First-principles data

With r2SCAN+rVV10, we obtain for RuCp2 adsorbed on Ru(0001), with a quarter layer of O in hcp hollows (2×2) (coverage 0.99 per nm², intact) a shortest bond from adsorbate C to surface Ru of 2.37 Å, a shortest bond from adsorbate H to surface Ru of 1.95 Å, a largest change in C-H bond length on adsorption of 0.058 Å, a largest change in Ru-C bond length on adsorption of 0.024 Å and a largest change in C-C bond length on adsorption of 0.017 Å.